Relaxed structures from a DFT study of the ligand transfer F* + Hhfac → hfac* + HF, which hands hfac to a top Si atom (originally bonded to 3 N and 1 F) on β-Si3N4(0001) with 6.0 F and 6.0 NH per nm²

They can include metastable forms and reference structures, such as a clean host or a free molecule. Learned potentials proposed many of the starting structures, and made any amorphous part.

A slab (C5F15H29N60O2Si45), relaxed in r2SCAN+rVV10 with the first 60 atoms held:
156
Lattice="13.1581 0 0 -6.5791 11.3953 0 0 0 25" pbc="T T F"
H 10.907 0.976 6
H 6.859 1.361 6
H 1.971 1.461 6
H 4.328 4.775 6
H 0.28 5.159 6
H 8.55 5.26 6
H -2.251 8.573 6
H 6.859 8.958 6
H 1.971 9.058 6
H 4.546 1.866 6.36
H -0.657 2.727 6.36
H 9.269 3.005 6.359
H -2.033 5.664 6.36
H 5.922 6.525 6.36
H 2.689 6.803 6.359
H 4.546 9.463 6.36
H -0.657 10.323 6.36
H -3.89 10.602 6.359
N 8.772 0 7.197
Si 10.487 0.212 7.197
Si 7.731 1.379 7.197
Si 1.52 2.207 7.197
N -0.203 2.392 7.197
N 4.609 2.426 7.197
N 8.752 2.779 7.197
N 2.193 3.798 7.197
Si 3.908 4.011 7.197
Si 1.152 5.177 7.197
Si 8.099 6.006 7.197
N -1.97 6.225 7.197
N 6.376 6.191 7.197
N 2.173 6.577 7.197
N -4.386 7.597 7.197
Si -2.672 7.809 7.197
Si 7.731 8.975 7.197
Si 1.52 9.804 7.197
N -0.203 9.989 7.197
N 4.609 10.023 7.197
N -4.406 10.375 7.197
N 4.386 0 8.649
N 10.985 1.02 8.649
N 1.97 1.372 8.649
N 6.783 1.406 8.649
Si 5.059 1.591 8.649
Si -1.152 2.42 8.649
Si 9.251 3.586 8.649
N -2.193 3.799 8.649
N 4.406 4.818 8.649
N 0.203 5.205 8.649
N 8.549 5.171 8.649
Si -1.52 5.389 8.649
Si 5.427 6.218 8.649
Si 2.672 7.384 8.649
N 4.386 7.597 8.649
N -2.173 8.617 8.649
N 1.97 8.969 8.649
N 6.782 9.003 8.649
Si 5.059 9.188 8.649
Si -1.152 10.017 8.649
Si -3.908 11.183 8.649
N 8.771 0.001 10.103
Si 10.488 0.203 10.092
Si 7.738 1.386 10.093
Si 1.509 2.211 10.091
N -0.219 2.388 10.105
N 4.622 2.416 10.105
N 8.754 2.795 10.104
N 2.192 3.799 10.105
Si 3.909 4 10.092
Si 1.16 5.184 10.09
Si 8.089 6.008 10.093
N -1.959 6.213 10.103
N 6.36 6.184 10.104
N 2.177 6.592 10.102
N -4.386 7.596 10.104
Si -2.669 7.798 10.092
Si 7.74 8.982 10.092
Si 1.51 9.809 10.091
N -0.219 9.985 10.104
N 4.62 10.013 10.103
N -4.401 10.39 10.104
N 10.947 1.028 11.537
N 2.003 1.401 11.533
N 6.794 1.374 11.538
N 4.367 4.827 11.537
N 0.212 5.172 11.535
N 8.571 5.195 11.538
N -2.205 8.621 11.537
N 1.995 8.995 11.534
N 6.793 8.97 11.535
Si 5.077 1.59 11.572
Si -1.163 2.404 11.574
Si 9.243 3.6 11.572
Si -1.507 5.385 11.57
Si 5.416 6.204 11.57
Si 2.669 7.403 11.565
Si 5.077 9.187 11.568
Si -1.161 10.001 11.571
Si -3.912 11.199 11.569
N 4.388 -0.001 11.675
N 10.964 3.797 11.67
N 4.388 7.598 11.667
N -0.141 2.341 12.944
N 4.611 2.502 12.946
N 8.691 2.743 12.949
N 6.434 6.151 12.946
N -1.978 6.291 12.945
N 2.119 6.541 12.937
N -0.14 9.946 12.946
N 4.61 10.094 12.943
N -4.469 10.34 12.943
Si 10.464 0.228 12.982
Si 7.728 1.351 12.983
Si 1.542 2.214 12.977
Si 3.882 4.029 12.983
Si 1.152 5.155 12.971
Si 8.121 6.016 12.982
Si -2.696 7.823 12.981
Si 7.726 8.948 12.981
Si 1.547 9.813 12.981
N 2.187 3.798 13.144
N 8.769 7.596 13.134
N 2.192 11.393 13.134
H 4.644 1.982 13.815
H -0.599 2.491 13.838
H 9.154 3.011 13.81
H -2.026 5.74 13.793
H 5.967 6.385 13.813
H 2.562 6.824 13.803
H 4.644 9.574 13.811
H -0.605 10.191 13.811
H -4.013 10.611 13.806
F 2.068 1.392 14.244
F 10.923 1.062 14.257
F 6.765 1.324 14.254
F 4.336 4.874 14.257
F 0.201 5.18 14.254
F 8.615 5.201 14.259
F -2.237 8.668 14.254
F 6.767 8.928 14.254
F 2.046 8.991 14.253
F -2.145 3.855 15.242
O 0.134 2.688 15.922
H 1.754 2.574 16.234
C -1.585 4.255 16.394
F -1.664 5.59 16.45
C -0.132 3.748 16.494
O 2.538 2.99 16.702
F 4.13 5.226 17.176
C 2.093 4.067 17.293
C 0.803 4.509 17.252
F 10.849 3.753 17.403
H 0.52 5.426 17.742
C 3.189 4.814 18.032
F 2.703 5.885 18.668
F 3.768 4.016 18.935

A slab (C5F15H29N60O2Si45), relaxed in r2SCAN+rVV10 with the first 60 atoms held:
156
Lattice="13.1581 0 0 -6.5791 11.3953 0 0 0 25" pbc="T T F"
H 10.907 0.976 6
H 6.859 1.361 6
H 1.971 1.461 6
H 4.328 4.775 6
H 0.28 5.159 6
H 8.55 5.26 6
H -2.251 8.573 6
H 6.859 8.958 6
H 1.971 9.058 6
H 4.546 1.866 6.36
H -0.657 2.727 6.36
H 9.269 3.005 6.359
H -2.033 5.664 6.36
H 5.922 6.525 6.36
H 2.689 6.803 6.359
H 4.546 9.463 6.36
H -0.657 10.323 6.36
H -3.89 10.602 6.359
N 8.772 0 7.197
Si 10.487 0.212 7.197
Si 7.731 1.379 7.197
Si 1.52 2.207 7.197
N -0.203 2.392 7.197
N 4.609 2.426 7.197
N 8.752 2.779 7.197
N 2.193 3.798 7.197
Si 3.908 4.011 7.197
Si 1.152 5.177 7.197
Si 8.099 6.006 7.197
N -1.97 6.225 7.197
N 6.376 6.191 7.197
N 2.173 6.577 7.197
N -4.386 7.597 7.197
Si -2.672 7.809 7.197
Si 7.731 8.975 7.197
Si 1.52 9.804 7.197
N -0.203 9.989 7.197
N 4.609 10.023 7.197
N -4.406 10.375 7.197
N 4.386 0 8.649
N 10.985 1.02 8.649
N 1.97 1.372 8.649
N 6.783 1.406 8.649
Si 5.059 1.591 8.649
Si -1.152 2.42 8.649
Si 9.251 3.586 8.649
N -2.193 3.799 8.649
N 4.406 4.818 8.649
N 0.203 5.205 8.649
N 8.549 5.171 8.649
Si -1.52 5.389 8.649
Si 5.427 6.218 8.649
Si 2.672 7.384 8.649
N 4.386 7.597 8.649
N -2.173 8.617 8.649
N 1.97 8.969 8.649
N 6.782 9.003 8.649
Si 5.059 9.188 8.649
Si -1.152 10.017 8.649
Si -3.908 11.183 8.649
N 8.772 0.001 10.104
Si 10.488 0.202 10.09
Si 7.739 1.386 10.093
Si 1.51 2.211 10.091
N -0.218 2.387 10.101
N 4.621 2.416 10.104
N 8.755 2.795 10.105
N 2.192 3.799 10.104
Si 3.909 4.001 10.092
Si 1.159 5.185 10.093
Si 8.089 6.009 10.093
N -1.958 6.214 10.104
N 6.361 6.185 10.103
N 2.177 6.593 10.104
N -4.386 7.597 10.103
Si -2.669 7.799 10.093
Si 7.739 8.982 10.092
Si 1.509 9.808 10.092
N -0.219 9.985 10.105
N 4.62 10.012 10.103
N -4.402 10.391 10.105
N 10.953 1.028 11.532
N 1.993 1.399 11.535
N 6.793 1.373 11.537
N 4.371 4.827 11.536
N 0.215 5.175 11.538
N 8.573 5.197 11.537
N -2.209 8.624 11.537
N 1.995 8.997 11.536
N 6.793 8.967 11.533
Si 5.076 1.589 11.571
Si -1.161 2.408 11.568
Si 9.245 3.603 11.571
Si -1.502 5.389 11.572
Si 5.418 6.205 11.57
Si 2.666 7.402 11.569
Si 5.078 9.184 11.568
Si -1.164 10.003 11.571
Si -3.917 11.198 11.574
N 4.384 0 11.675
N -2.192 3.799 11.672
N 4.387 7.597 11.67
N -0.139 2.363 12.941
N 4.611 2.502 12.945
N 8.692 2.743 12.947
N 6.437 6.152 12.945
N -1.971 6.296 12.948
N 2.111 6.548 12.946
N -0.141 9.95 12.945
N 4.611 10.094 12.942
N -4.48 10.343 12.948
Si 10.463 0.225 12.97
Si 7.728 1.353 12.981
Si 1.548 2.227 12.974
Si 3.887 4.032 12.982
Si 1.149 5.156 12.983
Si 8.124 6.017 12.982
Si -2.695 7.826 12.983
Si 7.723 8.946 12.982
Si 1.545 9.814 12.981
N 8.772 0 13.133
N 2.195 3.804 13.134
N -4.388 7.598 13.134
H 4.636 1.978 13.811
H -0.579 2.709 13.786
H 9.14 3.027 13.81
H -1.955 5.767 13.812
H 5.973 6.404 13.809
H 2.551 6.834 13.812
H 4.622 9.568 13.808
H -0.61 10.179 13.813
H -4.06 10.635 13.822
F 10.929 1.063 14.247
F 2.061 1.403 14.246
F 6.752 8.912 14.245
F 6.771 1.33 14.257
F 4.348 4.871 14.256
F 0.192 5.135 14.257
F 8.619 5.198 14.257
F -2.233 8.669 14.255
F 2.044 8.998 14.257
F 10.97 3.748 15.416
H 0.569 1.429 16.006
O 0.106 2.33 16.05
F 4.506 9.448 16.154
O -6.084 11.253 16.307
C -1.04 2.117 16.644
C -1.903 3.363 16.682
C 5.96 11.179 16.829
C 11.701 0.907 17.107
C 5.384 9.781 17.128
F 6.326 8.853 17.178
F 10.101 3.148 17.313
F -1.27 4.374 17.276
H 10.732 0.791 17.564
F 4.71 9.775 18.289

A slab (C5F15H29N60O2Si45), relaxed in r2SCAN+rVV10 with the first 60 atoms held:
156
Lattice="13.1581 0 0 -6.5791 11.3953 0 0 0 25" pbc="T T F"
H 10.907 0.976 6
H 6.859 1.361 6
H 1.971 1.461 6
H 4.328 4.775 6
H 0.28 5.159 6
H 8.55 5.26 6
H -2.251 8.573 6
H 6.859 8.958 6
H 1.971 9.058 6
H 4.546 1.866 6.36
H -0.657 2.727 6.36
H 9.269 3.005 6.359
H -2.033 5.664 6.36
H 5.922 6.525 6.36
H 2.689 6.803 6.359
H 4.546 9.463 6.36
H -0.657 10.323 6.36
H -3.89 10.602 6.359
N 8.772 0 7.197
Si 10.487 0.212 7.197
Si 7.731 1.379 7.197
Si 1.52 2.207 7.197
N -0.203 2.392 7.197
N 4.609 2.426 7.197
N 8.752 2.779 7.197
N 2.193 3.798 7.197
Si 3.908 4.011 7.197
Si 1.152 5.177 7.197
Si 8.099 6.006 7.197
N -1.97 6.225 7.197
N 6.376 6.191 7.197
N 2.173 6.577 7.197
N -4.386 7.597 7.197
Si -2.672 7.809 7.197
Si 7.731 8.975 7.197
Si 1.52 9.804 7.197
N -0.203 9.989 7.197
N 4.609 10.023 7.197
N -4.406 10.375 7.197
N 4.386 0 8.649
N 10.985 1.02 8.649
N 1.97 1.372 8.649
N 6.783 1.406 8.649
Si 5.059 1.591 8.649
Si -1.152 2.42 8.649
Si 9.251 3.586 8.649
N -2.193 3.799 8.649
N 4.406 4.818 8.649
N 0.203 5.205 8.649
N 8.549 5.171 8.649
Si -1.52 5.389 8.649
Si 5.427 6.218 8.649
Si 2.672 7.384 8.649
N 4.386 7.597 8.649
N -2.173 8.617 8.649
N 1.97 8.969 8.649
N 6.782 9.003 8.649
Si 5.059 9.188 8.649
Si -1.152 10.017 8.649
Si -3.908 11.183 8.649
N 8.772 0 10.103
Si 10.488 0.202 10.092
Si 7.738 1.385 10.093
Si 1.509 2.21 10.091
N -0.219 2.386 10.105
N 4.621 2.415 10.106
N 8.755 2.794 10.104
N 2.192 3.798 10.105
Si 3.909 3.999 10.088
Si 1.159 5.184 10.092
Si 8.09 6.009 10.092
N -1.956 6.215 10.105
N 6.361 6.186 10.103
N 2.175 6.593 10.103
N -4.385 7.597 10.104
Si -2.669 7.8 10.093
Si 7.739 8.982 10.092
Si 1.51 9.808 10.092
N -0.219 9.983 10.104
N 4.623 10.014 10.104
N -4.403 10.391 10.104
N 10.949 1.029 11.536
N 1.995 1.398 11.534
N 6.794 1.369 11.536
N 4.366 4.832 11.526
N 0.214 5.167 11.537
N 8.574 5.197 11.536
N -2.207 8.626 11.537
N 1.995 8.995 11.535
N 6.794 8.968 11.536
Si 5.078 1.592 11.577
Si -1.165 2.407 11.57
Si 9.241 3.601 11.572
Si -1.504 5.387 11.571
Si 5.418 6.206 11.569
Si 2.666 7.401 11.568
Si 5.078 9.187 11.571
Si -1.161 10.004 11.572
Si -3.912 11.197 11.57
N 4.387 0.002 11.676
N 10.963 3.799 11.672
N 4.387 7.598 11.673
N -0.144 2.357 12.945
N 4.622 2.512 12.95
N 8.683 2.744 12.947
N 6.439 6.151 12.945
N -1.964 6.299 12.947
N 2.108 6.541 12.942
N -0.139 9.949 12.946
N 4.615 10.099 12.945
N -4.468 10.337 12.944
Si 10.465 0.231 12.982
Si 7.726 1.348 12.982
Si 1.541 2.215 12.976
Si 3.883 4.031 12.966
Si 1.149 5.148 12.98
Si 8.126 6.015 12.982
Si -2.692 7.827 12.982
Si 7.728 8.945 12.98
Si 1.548 9.814 12.981
N 2.193 3.794 13.143
N -4.384 7.595 13.133
N 2.195 11.394 13.132
H 4.672 2.024 13.838
H -0.607 2.583 13.817
H 9.112 3.037 13.817
H -1.944 5.774 13.813
H 5.978 6.404 13.81
H 2.552 6.825 13.806
H 4.649 9.578 13.813
H -0.602 10.207 13.809
H -4.013 10.609 13.806
F 2.027 1.375 14.244
F 4.325 4.929 14.215
F 10.926 1.073 14.254
F 6.764 1.312 14.25
F 0.203 5.134 14.264
F 8.628 5.196 14.254
F -2.234 8.67 14.255
F 6.768 8.921 14.253
F 2.05 8.992 14.253
F 6.332 3.7 15.848
O 3.901 2.639 16.031
H 2.258 2.5 16.151
O 1.412 2.903 16.517
C 4.075 3.722 16.597
F 5.582 5.579 16.629
C 5.521 4.241 16.745
F -0.496 4.719 16.983
C 1.756 4.02 17.099
C 3.029 4.505 17.17
H 3.233 5.444 17.659
C 0.582 4.718 17.767
F 5.972 3.923 17.973
F 0.883 5.982 18.079
F 0.268 4.072 18.901

A slab (C5F14H28N60O2Si45), relaxed in r2SCAN+rVV10 with the first 60 atoms held:
154
Lattice="13.1581 0 0 -6.5791 11.3953 0 0 0 25" pbc="T T F"
H 10.907 0.976 6
H 6.859 1.361 6
H 1.971 1.461 6
H 4.328 4.775 6
H 0.28 5.159 6
H 8.55 5.26 6
H -2.251 8.573 6
H 6.859 8.958 6
H 1.971 9.058 6
H 4.546 1.866 6.36
H -0.657 2.727 6.36
H 9.269 3.005 6.359
H -2.033 5.664 6.36
H 5.922 6.525 6.36
H 2.689 6.803 6.359
H 4.546 9.463 6.36
H -0.657 10.323 6.36
H -3.89 10.602 6.359
N 8.772 0 7.197
Si 10.487 0.212 7.197
Si 7.731 1.379 7.197
Si 1.52 2.207 7.197
N -0.203 2.392 7.197
N 4.609 2.426 7.197
N 8.752 2.779 7.197
N 2.193 3.798 7.197
Si 3.908 4.011 7.197
Si 1.152 5.177 7.197
Si 8.099 6.006 7.197
N -1.97 6.225 7.197
N 6.376 6.191 7.197
N 2.173 6.577 7.197
N -4.386 7.597 7.197
Si -2.672 7.809 7.197
Si 7.731 8.975 7.197
Si 1.52 9.804 7.197
N -0.203 9.989 7.197
N 4.609 10.023 7.197
N -4.406 10.375 7.197
N 4.386 0 8.649
N 10.985 1.02 8.649
N 1.97 1.372 8.649
N 6.783 1.406 8.649
Si 5.059 1.591 8.649
Si -1.152 2.42 8.649
Si 9.251 3.586 8.649
N -2.193 3.799 8.649
N 4.406 4.818 8.649
N 0.203 5.205 8.649
N 8.549 5.171 8.649
Si -1.52 5.389 8.649
Si 5.427 6.218 8.649
Si 2.672 7.384 8.649
N 4.386 7.597 8.649
N -2.173 8.617 8.649
N 1.97 8.969 8.649
N 6.782 9.003 8.649
Si 5.059 9.188 8.649
Si -1.152 10.017 8.649
Si -3.908 11.183 8.649
Si 10.487 0.201 10.088
Si 7.739 1.384 10.09
Si 1.511 2.206 10.103
N -0.217 2.383 10.104
N 4.614 2.415 10.099
N 8.755 2.793 10.102
N 2.192 3.794 10.111
Si 3.908 4.002 10.09
Si 1.16 5.183 10.093
Si 8.089 6.011 10.092
N -1.957 6.215 10.104
N 6.361 6.189 10.103
N 2.177 6.591 10.104
N -4.387 7.599 10.103
Si -2.67 7.799 10.092
Si 7.738 8.984 10.093
Si 1.509 9.808 10.091
N -0.219 9.981 10.103
N 4.622 10.013 10.104
N -4.407 10.397 10.107
N 2.193 11.394 10.098
N 10.948 1.03 11.527
N 6.789 1.366 11.526
N 4.361 4.84 11.527
N 0.213 5.172 11.537
N 8.575 5.197 11.534
N -2.21 8.623 11.536
N 1.991 8.993 11.533
N 6.794 8.975 11.539
N 1.986 1.392 11.568
Si 5.075 1.59 11.566
Si -1.166 2.407 11.566
Si 9.24 3.6 11.569
Si -1.504 5.387 11.57
Si 5.416 6.211 11.569
Si 2.666 7.401 11.569
Si 5.077 9.193 11.575
Si -1.163 10.002 11.57
Si -3.913 11.192 11.578
N 10.963 3.799 11.671
N 4.387 7.604 11.676
N -2.195 11.393 11.671
N -0.15 2.369 12.948
N 4.611 2.508 12.923
N 8.678 2.742 12.939
N 6.437 6.149 12.943
N -1.964 6.297 12.947
N 2.105 6.549 12.947
N -0.147 9.942 12.946
N 4.617 10.112 12.948
Si 10.449 0.236 12.968
Si 7.719 1.346 12.972
Si 1.537 2.231 13.001
Si 3.89 4.032 12.97
Si 1.146 5.158 12.983
Si 8.124 6.011 12.981
Si -2.694 7.824 12.98
Si 7.726 8.94 12.983
Si 1.54 9.81 12.978
N -4.463 10.332 12.955
N 2.193 3.807 13.142
N 8.773 7.592 13.132
N 2.184 11.389 13.112
H 4.691 2.03 13.817
H -0.628 2.669 13.789
H 9.114 3.021 13.809
H -1.952 5.77 13.811
H 5.972 6.38 13.812
H 2.551 6.83 13.812
H 4.638 9.59 13.816
H -0.605 10.219 13.806
H -3.944 10.549 13.797
F 10.862 1.117 14.226
F 6.764 1.305 14.239
F 4.337 4.888 14.242
F 0.189 5.124 14.259
F 8.626 5.192 14.252
F -2.243 8.671 14.254
F 6.761 8.903 14.251
F 2.048 8.998 14.252
O 2.051 1.427 14.396
F -0.045 0.12 15.338
C 1.714 1.655 15.662
O 4.648 2.343 15.712
F -0.58 2.151 15.928
C 0.329 1.162 16.075
C 3.797 2.782 16.45
C 2.445 2.281 16.602
F 5.379 4.409 17.181
F 3.289 4.986 17.175
F 0.297 0.797 17.362
C 4.147 3.971 17.381
H 1.973 2.431 17.565
F 4.027 3.597 18.671
